Simulation summary

crystal; symmetry; case; theory; remark; result
Sr2Te7O16; P1; -; DFT (r2SCAN); -; "shear modulus of elasticity 12 GPa; Young's modulus 31 GPa"
Ni4TaNb3Sb4O24; P2; -; r²SCAN+U; -; bulk modulus K 196 GPa
BiGd3O14Ti4; P2_1, no. 4; -; r²SCAN+U; -; mean atomic volume 12.1 A^3/atom
Ge4SeS3; P-1; -; hybrid DFT (HSE06); -; "n-type Fermi surface complexity factor Nv*K* from HSE06 7.3; HSE06 conduction-band effective mass in the light-mass direction 0.39 m_e; HSE06 electron effective mass along the heaviest direction 0.72 m_e; min[E_CB2(k) − E_CB1(k)] for k near the CBM (HSE06) 0.02 eV; assured electron complexity factor (HSE06) 3.3; assured conduction-band density of states effective mass at the HSE06 level 0.76 m_e"
AsNaSe2; Cc, no. 9; (310)-oriented surface; r²SCAN+rVV10; may be polar; surface energy 0.31 J/m²
β-Ga2O3; C2/m, no. 12; carriers: electrons; a thermal average over PBEsol's bands (fitted to HSE06's); -; m*_cond (electrons, HSE06 bands) 0.280 m_e
Ga4N4OZn; R3m, no. 160; -; hybrid DFT (HSE06); -; "n-type Fermi surface complexity factor Nv*K* from HSE06 1; HSE06 conduction-band effective mass in the light-mass direction 0.20 m_e; HSE06 electron effective mass along the heaviest direction 0.23 m_e; min[E_CB2(k) − E_CB1(k)] for k near the CBM (HSE06) 1.73 eV; assured electron complexity factor (HSE06) 1; assured conduction-band density of states effective mass at the HSE06 level 0.21 m_e"
LiNaS3ScSeY; R3m, no. 160; -; Meep, on r²SCAN with the gap of HSE06; -; "wire-grid ER (193 nm) 56.5 dB; optical transmittance of the wire grid at a wavelength of 193 nm 28 %"
Dy2Se3; Pnma; -; DFT (r2SCAN); -; mean atomic volume 24.4 A^3/atom
beta-GeTe; -; -; HSEsol; -; net magnetization 0.00 Bohr magnetons per atom
F6Pb4Te; R-3m, no. 166; -; HSE06 with spin-orbit coupling; -; calculated energy band gap 1.68 eV
HgK2Sb2Sr; Pmc2_1, no. 26; -; hybrid DFT (HSE06); -; calculated direct gap Eg^dir 0.49 eV
CdZn3Sb8O16; P222; -; DFT (r2SCAN); -; formation enthalpy -1.42 eV atom⁻¹
nickelskutterudite (As3Ni); -; -; DFT (r2SCAN); -; bulk modulus K 104 GPa
MgO5V2; Cmcm, no. 63; temperature: 300; Boltzmann equation in PET-OMat, on a structure that the potential relaxed and DFT didn't; -; "mean LTC at 300 K (phonon Boltzmann equation, machine-learned force field) 4.87 W/mK; largest principal value of the lattice thermal conductivity tensor at 300 K (machine learning interatomic potential, phonon BTE) 6.14 W/mK; lattice thermal conductivity along the least conductive direction at 300 K (BTE, machine-learned potential) 3.21 W/mK; κL,max/κL,min at 300 K (MLIP, BTE) 1.91; MLIP-BTE average κ_lat at 300 K with no isotope scattering 4.88 W/mK; average phonon linewidth as a percentage of frequency at 300 K from a BTE calculation with a machine learning potential (MLP) 2.89 %"
Si2Te3; C2, no. 5; temperature: 300; r²SCAN+rVV10; -; "largest principal value of the r2SCAN BTE lattice thermal conductivity tensor at 300 K 1.11 W/mK; average LTC at 300 K excluding isotope scattering, from r2SCAN Boltzmann transport calculations 0.90 W/mK; 4-phonon to total scattering rate ratio for heat-carrying modes (phonon BTE, r2SCAN, 300 K) 20.2 %; Λ at κ_cum/κL = 0.5 (r2SCAN phonon BTE, 300 K) 38.6 nm; BTE-calculated LTC along the a axis at 300 K using r2SCAN 1.01 W/mK; κL along b at 300 K (r2SCAN, phonon BTE) 1.11 W/mK"
HfRhBi; Pnma; (001) surface; r²SCAN+rVV10; -; surface energy 1.19 J/m²
Cu2InLuTe4; I-4, no. 82; -; DFT (r2SCAN); -; net magnetization 0.00 Bohr magnetons per atom
O9Ta2V4; P-3c1, no. 165; -; r²SCAN+U; -; "density 7.03 g/cm³; E_hull (compound itself excluded from the hull) -9 meV/atom"
Al3As4CuSeSi; P1, no. 1; -; DFT (r2SCAN); -; mean atomic volume 21.9 A^3/atom
Al3BC; P63/mmc; -; hybrid DFT (HSE06); -; calculated direct gap Eg^dir 2.34 eV
Mg4MnTe4S; I-4; -; r²SCAN+rVV10; -; "maximum longitudinal piezoelectric strain coefficient 4.5 pC/N; e33,max 0.18 C/m²; largest thin-film transverse piezoelectric coefficient e31,f 0.17 C/m²; hydrostatic piezoelectric coefficient dh 0.0 pC/N; maximum shear-mode piezoelectric charge coefficient 7.9 pC/N"
CuAu-type CuGaS2; -; -; ensemble Monte Carlo (on r²SCAN's valleys corrected by HSE06); -; electron vd (100 kV/cm) 1.28 10⁷ cm/s
BiLu7Mo4O24; P2, no. 3; -; r²SCAN+U; -; "density 8.41 g/cm³; E_hull (compound itself excluded from the hull) 10 meV/atom"